Computed values

Crystal	Symmetry	Case	Theory	Ionization potential [eV]
ZnB4O7 (zinc tetraborate)	#63	(110) surface plane	DFT (r2SCAN)	7.4
Au2SnF8	#2	(01-1) surface plane	r2SCAN+rVV10	9.2